DFT results

initially bare β-Si3N4(10-10), after adsorbing 6.8 HF per nm², removal of one surface atom as SiF4(g), 1.32 nm² cell by HSE06//r2SCAN+rVV10 (remark: not checked against measurements; a rebuilt layer, which a real surface needn't reach; an upper bound) => lowest removal energy found among the sites, with any ligands supplied by the surface 4.95 eV